Computed values

We ran LDA on AlBN2 (space group Pmc21) (at 4 GPa) and found that its calculated minimum direct band gap is 4.963 eV. When SnTiS2Se2 (space group P3m1) is calculated with HSE06, the calculated minimum direct band gap is 0.876 eV. When CsYS2 (space group R-3m) is calculated with HSE06, the calculated minimum direct band gap is 3.678 eV. We ran HSE06 on Sc2GaN3 (space group Pmmm) and found that its calculated minimum direct band gap is 1.693 eV. We ran HISS+SOC on Ag3LuBr6 (space group R3) (fixed Na3LuBr6 cell) and found that its calculated minimum direct band gap is 3.966 eV. When ordered MgSnP1.5As0.5 (space group C2) (biaxial ε_∥ = +2.25%, (001) plane) is calculated with GGA-PBEsol, the calculated minimum direct band gap is 0.858 eV. We ran r2SCAN+SOC on AgLi2LaP2 (space group P-3m1) (-3% uniaxial strain parallel to [0001]) and found that its calculated minimum direct band gap is 0.743 eV. When SrMgO2 (space group P4/nmm) is calculated with vdW-DF3-opt2, the calculated minimum direct band gap is 3.415 eV. When SnPtS3Se (space group Cm) is calculated with HSE06+D3(BJ), the calculated minimum direct band gap is 1.923 eV, the hole eff. mass (directional harmonic avg.) is 0.391 mₑ, the VRH shear modulus G is 30.63 GPa, the E_VRH is 75.87 GPa and the ν_VRH is 0.238. We ran HSE06 on Sc2In2Al3N7 (space group R3m) and found that its calculated minimum direct band gap is 2.745 eV and its hole eff. mass (directional harmonic avg.) is 0.624 mₑ. We ran LC-ωPBE on Ga3Al2P4N (space group R3m) and found that its calculated minimum direct band gap is 5.032 eV. When LiRhS2 (space group P-3m1) (+1.5% shear deformation between [0001] and [1-100]) is calculated with r²SCAN, the calculated minimum direct band gap is 1.339 eV. We ran MN15-L on ordered In0.25Al0.75Sb (space group Pmm2) and found that its calculated minimum direct band gap is 1.240 eV. We ran r²SCAN on Cd2SeTe (space group Pmm2) and found that its calculated minimum direct band gap is 0.932 eV. When PbCdZn6Se8 (space group P-42m) is calculated with LMBJ, the calculated minimum direct band gap is 2.304 eV. When Cs2ZnI3Cl (space group Immm) is calculated with DD-RSH-CAM, the calculated minimum direct band gap is 4.157 eV. We ran r²SCAN on AgPb2Br5 (space group C2/c) and found that its calculated minimum direct band gap is 2.393 eV. When ordered Ga0.125Al0.875N (space group Cmmm) (biaxial ε_∥ = -2%, (001) plane) is calculated with HSE06, the calculated minimum direct band gap is 5.243 eV. When BaZnAsF (space group P4/nmm) is calculated with HSE06, the calculated minimum direct band gap is 1.019 eV. When PbGe4S2Se3 (space group R3m) is calculated with GGA-PBEsol, the calculated minimum direct band gap is 0.238 eV. When AlGa2NAs2 (space group Imm2) is calculated with HSE06, the calculated minimum direct band gap is 0.398 eV. We ran r²SCAN on SrMg2TeO6 (space group R-3) (at 5 GPa) and found that its calculated minimum direct band gap is 4.575 eV. We ran M06-SX on FrBe2BO3F2 (space group R32) and found that its calculated minimum direct band gap is 7.526 eV. When ordered Sc0.5Al0.5N (space group P3m1) (biaxial ε_∥ = +1%, (11-20) plane) is calculated with GGA-PBEsol, the calculated minimum direct band gap is 3.204 eV.